Calculated properties

| crystal | symmetry | system | theory | calculated min. direct gap [eV] |
|---|---|---|---|---|
| RbNaO | P4/nmm | at 6 GPa | LDA | 1.713 |